DFT results

Calculations on an O vacancy with added N near the interface of amorphous ZrO2 on amorphous Al2O3 (0.1 Å into the amorphous Al2O3 from interface 1) with HSE06 (remark: one site in one model; shallow levels aren't counted; the defect moves or rebonds away from this site; includes a wider rearrangement of the stack; a more oxidized form may be more stable; its depth differs with its charge) yield an equilibrium trap charge state with EF at Ev of a-ZrO2 of 5 e and a stable charge state with the Fermi level at the conduction band minimum of a-ZrO2 of -1 e.